We ran PET-OMAD-S (machine-learned potential) on the (001) surface of rock-salt CsCl in Fm-3m (13.8 Å film) and found that its surface energy is 0.08 J/m2.
When ordered PbS₀.₂₅Se₀.₂₅Te₀.₅(010) in C2/m (4.4 Å thick layer) is calculated with DFT-PBEsol, the ionization energy is 4.76 eV.
We ran DFT-PBE on a neutral Si-site vacancy (V_Si) (site 1 of 2) in ordered Sr₀.₇₅Ca₀.₂₅Si₂ in R32 (24-atom supercell, elemental reference states) and found that its defect formation energy is 1.10 eV.
We ran PBE+D3(BJ) on the (001) surface of tetragonal LaC2 in I4/mmm (9.8 Å film) and found that its density of states within about 0.2 eV of the Fermi level is 0.403 states/eV per atom.